{"compound": "MgRaSbH", "space_group": "P3m1, No. 156", "method": "PBEsol+SOC", "remark": "doubtful: it includes the strain energy of another functional's geometry", "E_form [eV/atom]": -0.69}